GdSeF (space group P4/nmm) (anion: Se) was studied in r²SCAN, where its reaction energy for hydrolysis to H₂Se equals -0.47 eV per H₂O.